Formula & Symmetry & Case & Theory & Result \\
\hline
NbW$_3$ & Immm & P = 4 GPa & DFT-r2SCAN & longest distance from W to its first shell of neighbours 2.776 Å; change in volume -1.378 % \\
monoclinic zinc tungsten oxide & - & uniaxially strained by +1.2% along [001] & DFT-r2SCAN & longest distance from W to its first shell of neighbours 2.139 Å; mean transverse strain -0.420 % \\
Ta3WCo2 & Fmm2 & +0.75% biaxial strain in the (001) plane & DFT-r2SCAN & longest distance from W to its first shell of neighbours 3.246 Å; strain normal to the (001) plane -0.779 % \\
TaW$_3$Mo$_4$ & Pmmm & biaxial ε$_∥$ = +1.5%, (100) plane & DFT-r2SCAN & longest distance from W to its first shell of neighbours 2.777 Å; strain normal to the (100) plane -0.961 % \\